DFT results

According to RPBE on r2SCAN geometries, In on Al's site in RuAl (Pm-3m) (rich limits set by the pure elements or spontaneous vacancies, ignoring other compounds) (remark: not checked against measurements) has a defect formation energy of dissolved In, Ru-rich chemical potentials, bulk In reference of 0.85 eV and a defect formation energy of dissolved In, Al-rich chemical potentials, bulk In reference of 2.12 eV.
According to optB88-vdW//rev-vdW-DF2, the reaction Mo(CO)₆(g) + 8 SiHCl₃(g) → MoSi₂(s) + 6 SiCl₄(g) + 6 CO(g) + 4 H₂(g), per Mo(CO)₆ consumed (remark: this method missed its lab check, putting depositions too far uphill) has a reaction energy (electronic) of 4.11 eV, a reaction free energy at 200 °C with each gas at 1 bar of -0.17 eV, a reaction free energy at 300 °C with each gas at 1 bar of -0.96 eV and a reaction free energy at 400 °C with each gas at 1 bar of -1.74 eV.
At the r2SCAN on HSE06 geometries level, the Ga_Ge-N_Ge complex in germanium (q = -1, S = 1/2, nearly C_3v, lattice parameters fixed at experimental values) (remark: the cell is far too small for this state; sensitive to the k-mesh) shows a total spin population on the Ga atoms of 0.02 electrons, a total spin population on the Ge atoms of 0.91 electrons and a total spin population on the N atoms of 0.07 electrons.
At the HSE level, Ti on C's site in Si2CN4 (Aea2) shows a nearest-neighbor Ti-N distance (charge state -2) of 1.75 Å, a magnitude of the Ti displacement from its lattice site for defect charge -2 of 1.24 Å, a nearest-neighbor Ti-N distance (charge state -3) of 1.83 Å, a magnitude of the Ti displacement from its lattice site for defect charge -3 of 1.14 Å, a nearest-neighbor Ti-N distance (charge state -4) of 1.78 Å and a magnitude of the Ti displacement from its lattice site for defect charge -4 of 1.27 Å.
According to HSE, the Au_Si-Crᵢ complex in elemental silicon (charge -1, spin 2, about Cs symmetry, nucleus: Si with 4 Si at 2.36 Å, 6.08 Å from the atom with the most spin, mean of 2 alike) (remark: sensitive to the k-mesh; the isotropic part lacks core polarization) has an eigenvalue of A(²⁹Si) closest to zero of 4.84 MHz, an intermediate-magnitude principal value of the ²⁹Si hyperfine tensor of 5.09 MHz and a silicon-29 hyperfine interaction along the principal axis of strongest coupling of 7.09 MHz.
According to rev-vdW-DF2, SiH₃N(CH₃)₂(ads) → SiH₂N(CH₃)₂(ads) + H(ads) on WSi₂(112) (tetragonal, Si termination, O precoverage 12.9 nm⁻²) (slab cell with a surface area of 1.24 nm²) (remark: the surface itself rearranges; may include a further rebuilding of the surface) has a silicon-hydrogen distance in the activated complex (bond being broken) of 2.04 Å, a magnitude of the imaginary vibrational wavenumber at the saddle point, slab kept rigid of 1116 1/cm, a q_ads(TS), net Bader charge of -0.42 e and a ZPE(TS) − ZPE(reactant state) of -0.08 eV.
At the rev-vdW-DF2 level, the band of the twist of CH2 bonded to C and three Ru (mixed with the rock of CH3 bonded to C; one mode per cell) at the reacting site before the step Et* → CH2=CH2* + H* (earlier: Et is adsorbed alone) on pristine Ru(0001) (1.0 nm² per periodic cell) (remark: such values missed their lab check in r2SCAN+rVV10) shows a harmonic frequency ω of 1310 1/cm.
At the rev-vdW-DF2 level, Si₂H₆ adsorbed on a silicon-terminated C54 TiSi₂(111) surface already carrying 10.3 CH₃ per square nanometer (slab cell with a surface area of 1.36 nm²) (remark: the surface itself rearranges; the layer rearranges into a lower form than its reference; an adsorbed state may be short-lived; the layer has a lower arrangement that the search missed; may include a further rebuilding of the surface) shows a Bader charge on the adsorbate (net) of 0.00 e, a change in work function due to adsorption of 0.00 eV and a highest unscaled harmonic adsorbate frequency ω_max of 2169 1/cm.
At the PBEsol ΔSCF on r2SCAN+rVV10 geometries level, an F atom (in F3Si; bonded to Si, and to Hf of the surface) of reacted SiF4 (split into F3Si (on Hf and O) and F (on Hf)) on fluorinated monoclinic HfO2(001), with 7.6 bridging F per nm² (coverage 0.95 per nm²) (remark: not checked against measurements; one of several forms of this termination; the surface is metastable, as it has a lower form; other products may be lower) shows an EB(F 1s) − EB(F 1s, F bonded to Si in SiF₄ gas) of -0.93 eV.
At the HSE level, Mn on Zn's site in ZnInGaO4 (R3m) (ordered model, charge +1, 4 unpaired electrons) (remark: its small supercell probably lowers the symmetry) shows a separation between manganese and its 5th closest neighboring oxygen atom of 2.06 Å and a bond-stretching force constant k between Mn and its 5th closest O atom of 1.8 eV/Å².
At the r2SCAN+rVV10 level, a single Ru adatom on bare rutile TiO2(110) (remark: this method missed its lab check on metal adatoms; the adatom is metastable, as it's lower once it enters or rearranges the surface; depends on the slab's thickness) shows an adatom adsorption energy, E_ads = E(slab+atom) − E(slab) − E(atom) of -2.569 eV.
At the r²SCAN level, the Ge_Si defect in dinickel silicide (Pnma) (remark: not checked against measurements) shows a solution energy of Ge relative to bulk Ge and bulk Si of 0.87 eV.